1. rock-salt BaTe: DFT-r2SCAN crystallographic density Dx 4.945 g cm⁻³, average distance from each atom to its closest neighbor 3.543 angstrom, lattice constant a 7.087 angstrom, average nearest-neighbor distance at the 6-coordinate Te site 3.543 angstrom; vs lab value: density 5.13 g/cm³ (298 K), a = 7 Å (cF8)
2. Sn2SbVO6 (Pmm2), on the lattice of Sn2SbNbO6: DFT-PBE magnetic moment 0.06 Bohr magnetons per atom
3. Nb₃S₄Se₂, two-dimensional crystal: PW91 (remark: doubtful) work function 5.97 eV
4. tetragonal CdO (P4/nmm), constrained to the SnO lattice: r²SCAN+rVV10 average DOS within approximately ±0.2 eV of the Fermi level 0.575 states/eV per atom
5. trigonal TiSnSi₂O₈ (P3): DFT (LDA) computed minimum direct band gap 3.499 eV
6. NaAlGe (P4/nmm): DFT-PBE computed E_gap 0.00 eV
7. double perovskite Ba₂LiOsO₆, -0.75% (111) biaxial strain: DFT-PBE average DOS within approximately ±0.2 eV of the Fermi level 0.481 states/eV per atom, spin polarization around the Fermi energy 33.79 %, largest atomic spin magnetic moment 0.324 μ_B, E_strained − E_unstrained 1.087 meV atom⁻¹, average of the two in-plane principal stresses (tension taken as positive) -1.421 GPa
8. wurtzite GaBi (P6₃mc), under an applied pressure of 2 GPa: DFT-PBEsol volume per atom 30.3 Å3/atom
9. cubic Cs₃AlF₆ (Fm3̄m), uniaxially strained by -1% along [111]: DFT-PBEsol static dielectric constant 12.1
10. FeCoB2 (Pmn21): DFT (LDA) (remark: doubtful: it includes the strain energy of another functional's geometry) ΔHf -0.47 eV/atom
11. ZrTiSe₂Te₂, two-dimensional crystal: DFT-HSE06 (remark: doubtful) work function 4.87 eV
12. CuMnSb (F-43m): DFT-PBE (remark: not the ground state) crystallographic density Dx 7.072 g cm⁻³, average distance from each atom to its closest neighbor 2.636 angstrom, lattice constant a 6.088 angstrom, average nearest-neighbor distance at the 8-coordinate Cu site 2.636 angstrom; vs lab value: a = 6.066 Å (cubic fluorite-like)
13. orthorhombic TiAl (Cmcm): DFT (LDA) average DOS within approximately ±0.2 eV of the Fermi level 0.792 states/eV per atom, mean Fermi speed 3.198 10⁵ m/s
14. tetragonal LaInN₂ (P4/mmm), under an applied pressure of 3 GPa: DFT-PBEsol average DOS within approximately ±0.2 eV of the Fermi level 0.328 states/eV per atom, mean Fermi speed 3.090 10⁵ m/s
15. trigonal ZnSiN₂ (P3m1), uniaxially strained by +1% along [0001]: DFT-HSE06 computed minimum direct band gap 1.812 eV
16. Ta2NbC3 (Immm), on the lattice of Ta2VC3: DFT-PBEsol average distance from each atom to its closest neighbor 2.170 angstrom, average nearest-neighbor distance at the 6-coordinate Nb site 2.186 angstrom
17. Ir2Ni2SiGe3 (Pm), at 8 GPa: AM05 volume per atom 13.4 Å3/atom
18. ScGaAl2N4 (Pm): DFT-HSE06 computed E_gap 4.44 eV
19. NbMo7N8 (P3m1), -3% uniaxial strain along [0001]: DFT-PBE volume per atom 10.1 Å3/atom
20. cubic RuCu (Pm3̄m), under an applied pressure of 12 GPa: DFT-PBE lattice constant a 2.909 angstrom, crystallographic density Dx 11.11 g cm⁻³, average distance from each atom to its closest neighbor 2.519 angstrom, average nearest-neighbor distance at the 8-coordinate Ru site 2.519 angstrom
21. zinc-blende FeN (F4̄3m), +1.6% axial strain along [110] at fixed cross-section: optB88-vdW (remark: without LO-TO splitting) highest Γ-point phonon frequency 629 cm⁻¹
22. CaZnSeTe (R3m): HSE06@PBE computed minimum direct band gap 2.075 eV
23. monoclinic ZnCdAl₄Se₈ (C2): DFT-PBEsol ΔHf -0.78 eV/atom
24. orthorhombic ordered Ga₀.₇₅Al₀.₂₅Sb (Amm2), uniaxially strained by +1% along [010]: PBE0@PBE computed E_gap 1.56 eV